First-principles data

r2SCAN predicts that VTaLaGe2 (I-4m2) has an avg. Bader charge (La) of 1.48 e, an avg. Bader charge (Ta) of 0.55 e, an avg. Bader charge (V) of 0.67 e and an avg. Bader charge (Ge) of -1.35 e.

r2SCAN gives ZnRuTi (I4mm) an avg. Bader charge (Ti) of 1.39 e, an avg. Bader charge (Ru) of -1.20 e and an avg. Bader charge (Zn) of -0.20 e.

r2SCAN gives W5VTa2 (I4/mmm) an avg. Bader charge (Ta) of 0.70 e, an avg. Bader charge (V) of 0.85 e and an avg. Bader charge (W) of -0.45 e.

r2SCAN predicts that PbMgS2O8 (C2/m) has an avg. Bader charge (Pb) of 1.60 e, an avg. Bader charge (Mg) of 1.79 e, an avg. Bader charge (S) of 4.11 e and an avg. Bader charge (O) of -1.45 e.

r2SCAN predicts that Ga2NiNd (Cmmm) has an avg. Bader charge (Nd) of 1.52 e, an avg. Bader charge (Ni) of -0.68 e and an avg. Bader charge (Ga) of -0.42 e.

r2SCAN predicts that NiFe3P4 (Pm) has an avg. Bader charge (Fe) of 0.45 e, an avg. Bader charge (Ni) of 0.22 e and an avg. Bader charge (P) of -0.39 e.

r2SCAN gives AlRh5Ti2 (Pbam) an avg. Bader charge (Ti) of 1.55 e, an avg. Bader charge (Rh) of -1.02 e and an avg. Bader charge (Al) of 1.98 e.

r2SCAN+U gives AlAu2NiO6 (C2/c) an avg. Bader charge (Ni) of 1.47 e, an avg. Bader charge (Au) of 1.22 e, an avg. Bader charge (Al) of 2.58 e and an avg. Bader charge (O) of -1.08 e.